1. ordered Y2Se1.5S0.5Te (space group C2): DFT-LDA (remark: doubtful: it includes the strain energy of another functional's geometry) ΔH_mix relative to Y2Se2Te (Immm) and Y2S2Te (Immm) 3.752 meV/atom